Calculated properties

Q: What does PBEsol give for the band of the Si-Si stretch of SiH2 bonded to two Si (mixed with the Si-Si stretch of SiH3 bonded to Si; one mode per cell) at the reacting site after the step Si2H6(g) → Si2H5* + H* (at the two atoms of one dimer (bare Si and bare Si)) on bare Si0.5Ge0.5(001)-2×1 (computational cell 2.5 nm² in area) (remark: not checked against measurements; the product may have lower forms)?
A: The infrared intensity (per cell, field normal to the surface) is 0.3 km/mol.

Task: estimate the HSE06 ΔSCF on r²SCAN+rVV10 geometries result for a surface Ge atom (bonded to 3 Ge, and to S of the adsorbate; 0.7 Å below the adsorbate-free surface's top heavy atom) beside reacted SF4 (split into F2S (on Ge) and 2 × F (on Ge)) on bare Ge(100), with buckled dimers (p(2×2)) (coverage 0.78 per nm²) (remark: its lab check passed, but had no case like this; a 3p hole stands in for the 3d one; other products may be lower).
Answer: core-level Ge 3d5/2 binding energy (from the vacuum level of the adsorbate-free surface, calibrated to one measured line) 34.56 eV and core-level Ge 3d5/2 binding-energy shift (relative to the substrate's own line) 0.74 eV

Q: What does PBEsol on HSE06 geometries give for the (Li_Ga–Be_i) defect complex in wurtzite gallium nitride in P63mc (charge +1, spin 1/2, about Cs symmetry, nucleus: Ga with 4 N at 1.94 to 1.95 Å, 3.49 Å from the atom with the most spin)?
A: The quadrupole coupling eQVzz/h of ⁶⁹Ga is -1.12 MHz and the net spin on the atom (in its Voronoi cell) is -0.001 electrons.

Task: estimate the optB88-vdW//rev-vdW-DF2 result for the reaction 3/2 Mo2N(s) + MoOCl4(g) → 2 MoCl2(s) + 1/2 MoO2(s) + 3/2 MoN(s) (remark: this method missed its lab check, putting depositions too far uphill).
Answer: electronic reaction energy -3.27 eV, reaction free energy with each gas at 1 bar (200 °C) -1.99 eV, reaction free energy with each gas at 1 bar (300 °C) -1.74 eV and reaction free energy with each gas at 1 bar (400 °C) -1.49 eV

Task: estimate the HSE06 result for a near-interface C dangling bond (three C–Si back bonds) in polar-face 4H-SiC/SiO2 after S addition (1.0 Å inside 4H-SiC from interface 2, SiO2/4H-SiC on the (000-1) C face) (remark: one site in one model; the site was built around H, so may be tight; a lower structure may be missing; not checked against measurements).
Answer: binding energy (positive if bound) relative to a free S atom (charge +1 before and after) 2.49 eV, binding energy (positive if bound) relative to a free S atom (charge 0 before and after) 1.74 eV, binding energy (positive if bound) relative to a free S atom (charge -1 before and after) 1.89 eV, binding energy (positive if bound) relative to a free S atom (Fermi level at the VBM of 4H-SiC) 2.30 eV, binding energy (positive if bound) relative to a free S atom (Fermi level at mid-gap of 4H-SiC) 1.74 eV and binding energy (positive if bound) relative to a free S atom (Fermi level at the CBM of 4H-SiC) 1.89 eV

Q: What does ωB97M-V/SMD//B3LYP-D4 give for the aqueous cleavage of the Si-O bond of SiF3-OSi(OH)F2 (a cluster model of SiO2) by water (helped by H3PO4) (3 further explicit waters, etchant at 1 mol/L, associative path) (remark: this method missed its lab check)?
A: The Gibbs energy of the reactant complex relative to the separated reactants (25 °C) is 3.3 kJ/mol, the Gibbs energy of the first intermediate relative to the separated reactants (adduct, 25 °C) is 7.4 kJ/mol, the Gibbs energy of the second transition state relative to the separated reactants (H transfer, 25 °C) is 8.6 kJ/mol, the Gibbs energy of the second intermediate relative to the separated reactants (adduct, 25 °C) is 0.0 kJ/mol, the Gibbs energy of the third intermediate relative to the separated reactants (adduct, 25 °C) is 32.6 kJ/mol and the Gibbs energy of the fourth transition state relative to the separated reactants (Si-O breaks, 25 °C) is 37.8 kJ/mol.

Task: estimate the HISS result for interstitial H near the interface of orthorhombic Hf0.5Zr0.5O2(100) on amorphous Al2O3 (0.2 Å into the orthorhombic Hf0.5Zr0.5O2 from interface 2, bonded to 1 O at charge +1, bonded to 1 Al at charge -1) (remark: one site in one model; its depth differs with its charge; the same calculation in HSE06 missed its lab check).
Answer: transition level above valence band of orthorhombic Hf0.5Zr0.5O2 (+1/-1) 4.44 eV

Task: estimate the LAK with a full core hole on r²SCAN geometries result for an O atom (neighbours Ga at 1.80 Å (which has 3 O), Zn at 2.06 Å (4 O), Zn at 2.11 Å (4 O), Zn at 2.16 Å (4 O); 2.41 Å from the defect) at an O vacancy (charge +2; the missing O was bonded to 2 Ga and 1 Zn; nearest metals Ga at 1.9 Å, Zn at 2.2 Å, Zn at 3.3 Å, Zn at 3.5 Å and Zn at 3.5 Å) in amorphous oxide of Ga and Zn in the atomic ratio 1:5 (1 eV broadening applied, energy calibrant: measured ZnO peak) (remark: such values missed their lab check; a learned potential made the glass; includes a lasting rearrangement of the glass).
Answer: peak energy of the O K-edge absorption (5th of 5 peaks) 544.7 eV

Q: What does r²SCAN+rVV10 give for a F adatom on Ni(100) (remark: this method missed its lab check on barriers)?
A: The hopping diffusion barrier in the easiest direction is 0.046 eV.

Q: What does r2SCAN give for H at the Σ3 (112) symmetric tilt boundary with a [1-10] tilt axis in fcc iridium (interstitial segregant, 5.52 atoms/nm² of boundary)?
A: The shortest H-Ir distance is 1.76 Å, the Bader charge of the H solute is -0.10 e and the expansion normal to the boundary, relative to the clean one is 0.11 Å.

Task: estimate the r²SCAN ΔSCF on r²SCAN+rVV10 geometries result for a C atom (bonded to H, N and 2 C; C-N 1.47 Å, C-C 1.54 Å) of intact adsorbed SiH3(NiPr2) on hydroxylated monoclinic ZrO2(-111), with 4.5 bridging OH per nm² (coverage 0.75 per nm²) (remark: its lab check passed, but had no case like this; a bond of the surface opens).
Answer: core-level C 1s binding energy (from the vacuum level of the adsorbate-free surface, calibrated to one measured line) 290.03 eV

Q: What does optB88-vdW//rev-vdW-DF2 give for Rh(MeCp)(chd) adsorbed on Rh(111) precovered with 7.6 O per nm² (1.57 nm² cell, chd: 1,3-cyclohexadiene) (remark: the same calculation in rev-vdW-DF2 missed its lab check on clean surfaces; includes a transfer of charge that depends on the cell, and is probably overstated; the layer has a lower arrangement that the search missed; the search may have missed a lower arrangement of the layer; it binds differently on the clean surface)?
A: The change in adsorption energy from the clean surface (positive if weaker) is -0.06 eV.

Q: What does RPBE//r²SCAN+rVV10 give for the removal of one surface atom as TiBr4(g) on initially bare anatase TiO2(001), after replacing 7.0 O per nm² by 2 Br each (1.28 nm² cell) (remark: not checked against measurements; a rebuilt layer, which a real surface needn't reach; an upper bound; the starting surface has a lower form)?
A: The removal energy (at the easiest site found, with any ligands taken from the surface) is -2.10 eV.

Task: estimate the r²SCAN+rVV10 result for the band of the torsion of CH3 bonded to N (mixed with the Hf-N stretch of N bonded to two C and Hf; torsion of CH3 bonded to C; one mode per cell) at the reacting site after the step Si-H* + Hf(NEtMe)4 → Si-Hf(NEtMe)3* + HNEtMe on Si(111), with one H on each top Si atom (1.2 nm² cell) (remark: not checked against measurements; the product may have lower forms).
Answer: infrared intensity (per cell, field normal to the surface) 0.1 km/mol

Q: What does r²SCAN with semicore states give for an O atom (bonded to 3 In and 1 Zn at 2.03 to 2.24 Å) in amorphous In-Ga-Zn-O (In:Ga:Zn = 3:1:1) (pristine, quenched model 7) (remark: such values missed their lab check; a learned potential made the glass)?
A: The quadrupole coupling C_Q of ¹⁷O is 2.21 MHz.

Q: What does HSE06 on r²SCAN+rVV10 geometries give for polar orthorhombic (Pca21) Hf0.5Zr0.5O2 with Mg on 3.12% of the cation sites and Ta on 6.25% of the cation sites (stress-free, one quasi-random Zr15Hf14Ta2MgO64 cell, uniform polarization reversal with the polar and spacer layers swapping roles) (remark: another path to the same state is lower)?
A: The calculated band gap (at the transition state) is 5.77 eV.

Q: What does PBEsol give for the solute Au on the (111) surface of Cu in Fm-3m (unreconstructed, with the A step (close-packed, with a square microfacet), on the vicinal (557) surface with terraces 12.4 Å wide, one Au per 7.6 Å of step, with Au as an adatom on the terrace, in an hcp hollow) (remark: not checked against measurements; on a coarse k-mesh)?
A: The energy above its best site as an adatom on the terrace is 0.05 eV.

Q: What does r²SCAN+rVV10 give for the band of the bend of OH bonded to Ga (mixed with the bend of OH bonded to two Zn; one mode per cell) at the reacting site after the step O-H* + O-ZnEt* → (O)2Zn* + C2H6 (earlier: ZnEt2 binds at O-H and loses Et as C2H6) on a-InGaZnO4 with 6.9 surface OH sites per nm² (computational cell 1.2 nm² in area) (remark: not checked against measurements; one small patch, and a learned potential made the glass; the product may have lower forms)?
A: The infrared intensity (per cell, field normal to the surface) is 5.9 km/mol.

Q: What does r²SCAN on HSE06 geometries give for the point defect B_N in h-boron nitride (at the measured lattice, charge +1, spin 1/2, about C1 symmetry, nucleus: B with 2 N at 1.41 to 1.44 Å and 1 B at 1.83 Å, 1.83 Å from the atom with the most spin) (remark: the state is in doubt)?
A: The quadrupole coupling eQVzz/h of ¹¹B is 3.64 MHz and the net spin on the atom (in its Voronoi cell) is 0.189 electrons.

Task: estimate the rev-vdW-DF2 result for subsurface interstitial H under the Ni-terminated δ-Ni2Si(100) surface (b shortest, c longest (b < a < c), H layer of 9.6 nm⁻², 5 per cell, least tightly bound atom in the most stable site between 2.15 and 4.3 Å below the surface, with the others still on the surface).
Answer: largest displacement of a host atom (in the cell, from all its H atoms together) 0.25 Å and strain energy of the host lattice (in the cell, from all its H atoms together) 0.44 eV

Task: estimate the r2SCAN result for antipolar o-HfO2 (Pbca) with 3.12% of cation sites occupied by Sr and 6.25% by Nb (zero stress, one Hf29Nb2SrO64 special quasirandom structure (SQS)) (remark: not checked against measurements).
Answer: energy relative to the polar Pca21 phase -16.0 meV per formula unit

Task: estimate the DD-r²SCAN result for the point defect N_i in corundum (aluminum oxide) (μ_tot(q = +3) = 0 μB, μ_tot(q = +2) = 1 μB) (remark: the same atoms are lower as another defect; the carrier changes its orbital on the way; such barriers missed their lab check, and real ones can be far lower).
Answer: classical capture barrier from the configuration-coordinate curves (hole capture at charge +2) 0.05 eV

Q: What does HSE06 give for Re on Ga's site in zinc-blende GaP in F-43m (in its lowest form at each charge) (remark: a doubtful electronic state; not checked against measurements)?
A: The change in formation energy at a hydrostatic volume change of -1.5% (charge +1, Fermi level at the valence band top) is 5 meV, the change in formation energy at a hydrostatic volume change of +1.5% (charge +1, Fermi level at the valence band top) is -4 meV, the change in formation energy at -2% biaxial strain in the (001) plane in the most favourable orientation (charge +1, Fermi level at the valence band top) is 62 meV, the change in formation energy at -1% strain under uniaxial stress along [110] in the most favourable orientation (charge +1, Fermi level at the valence band top) is 56 meV and the change in formation energy at +1% strain under uniaxial stress along [110] in the most favourable orientation (charge +1, Fermi level at the valence band top) is 35 meV.

Q: What does HSE06 ΔSCF on r²SCAN+rVV10 geometries give for a surface Zn atom (bonded to 2 O and F, and to F of the adsorbate; 2.6 Å below the adsorbate-free surface's top heavy atom) beside reacted MoF6 (split into F5MoO (with O from the slab, on Zn) and F (on Zn)) on fluorinated wurtzite ZnO(10-10), with 11.9 F per nm² (coverage 0.75 per nm²) (remark: its lab check passed, but had no case like this; the surface is metastable, as it has a lower form; other products may be lower)?
A: The core-level Zn 2p3/2 binding-energy shift (relative to the substrate's own line) is 0.66 eV.

Task: estimate the HSE06 ΔSCF on r²SCAN geometries result for an O atom (neighbours Ga at 1.90 Å (which has 4 O), Ga at 1.98 Å (4 O), Ga at 2.01 Å (4 O); 1.87 Å from the defect) at an O vacancy (charge +2; the missing O was bonded to 3 Ga; nearest metals Ga at 1.8 Å, Ga at 1.9 Å, Ga at 3.3 Å, Ga at 3.5 Å and Ga at 3.6 Å) in amorphous oxide of In and Ga in the atomic ratio 1:5 (remark: not checked against measurements; a learned potential made the glass; includes a lasting rearrangement of the glass; without the cell's charged background, about 0.2 eV higher per unit of positive charge).
Answer: core-level O 1s binding-energy shift (relative to its element's mean in the defect-free film) 0.93 eV

Q: What does harmonic transition-state theory on rev-vdW-DF2 give for the loss of one I atom from adsorbed MoO2I2 to the Mo(110) surface, leaving MoO2I* and I*, at a zinc precoverage of 14.3 atoms per nm² (slab area 1.12 × 10⁻¹⁴ cm² per cell) (remark: this method missed its lab check on clean surfaces' barriers; may be too fast, as any rise to the separated fragments isn't counted)?
A: The log10 of the reaction probability per collision from the gas (300 °C) is 0.0.

Q: What does HSE06 give for Ga on Al's site next to O on N's site in wurtzite AlN in P63mc (charge 0, spin 1/2, about Cs symmetry, nucleus: Al with 4 N at 1.89 to 1.90 Å, 5.34 Å from the atom with the most spin, mean of 2 alike) (remark: this charge is never the stable one; the isotropic part lacks core polarization)?
A: The isotropic ²⁷Al hyperfine coupling a is 7.30 MHz and the axial ²⁷Al hyperfine coupling b (A∥ = a + 2b) is 0.40 MHz.

Q: What does ωB97X-D3(BJ) give for the vapor-phase ligand metathesis of Si(OCH3)4 with GeH4 giving SiH(OCH3)3 and GeH3OCH3?
A: The Si-O distance (reacting bond in the first reactant) is 1.63 Å, the Si-O Mayer bond order (reacting bond in the first reactant) is 1.21, the Hirshfeld charge on the Si in the first reactant is 0.55 e, the Ge-H distance (reacting bond in the second reactant) is 1.53 Å, the Ge-H Mayer bond order (reacting bond in the second reactant) is 0.96 and the Hirshfeld charge on the Ge in the second reactant is 0.24 e.

Q: What does rev-vdW-DF2 give for O diffusion away from the bulk at the Sc-terminated ScSi(010) surface (axes c < a < b, the most weakly bound atom of an adsorbed layer of 10.3 O atoms/nm² (6 per cell), with the others left on the surface, from its most stable site up to 2.15 Å deep to that on the surface) (remark: not checked against measurements; a whole plane shifted sideways, so it may depend on the slab's size; metastable, as a structure with another adatom moved lies lower; the saddle leads to a state with another adatom moved; not the effective barrier, as the route passes a lower minimum that would trap the atom)?
A: The energy of the saddle point relative to the starting site (without zero-point energy) is 0.14 eV.

Q: What does LAK on r²SCAN geometries give for an O atom (bonded to 3 In and 1 Zn at 2.03 to 2.21 Å) in amorphous In-Ga-Zn-O (In:Ga:Zn = 3:2:1) (pristine, quenched model 3) (remark: such values missed their lab check; a learned potential made the glass)?
A: The quadrupole coupling C_Q of ¹⁷O is -2.72 MHz.

Q: What does PBEsol ΔSCF on HSE06 geometries give for a Hf atom (bonded to 5 O at 1.96 to 2.07 Å; 2.3 Å from the defect's centre; 2.1 Å into the amorphous HfO2 from the interface) at an O vacancy with added 2 H (charge +4; at the interface) in a stack of amorphous HfO2/amorphous In3GaZn2O8 heterostructure (remark: atoms' shifts narrowly missed their lab check; one small model of the interface; includes a wider rearrangement of the stack; the passivant doesn't stay bonded at the defect; the frozen core made Hf's shifts 21% too large in test molecules)?
A: The core-level Hf 4f binding-energy shift (relative to the mean line inside the amorphous HfO2 without the defect) is 0.84 eV, the initial-state part of the Hf 4f shift (relative to the mean line inside the amorphous HfO2 without the defect) is 0.81 eV and the final-state (screening) part of the Hf 4f shift (relative to the mean line inside the amorphous HfO2 without the defect) is 0.03 eV.

Q: What does r²SCAN with semicore states give for an O atom (bonded to 2 Ga and 1 Zn at 1.83 to 1.99 Å) (the higher in coupling of 2 such) in amorphous In-Ga-Zn-O (In:Ga:Zn = 1:4:1) (pristine, quenched model 7) (remark: such values missed their lab check; a learned potential made the glass)?
A: The quadrupole coupling C_Q of ¹⁷O is 6.30 MHz.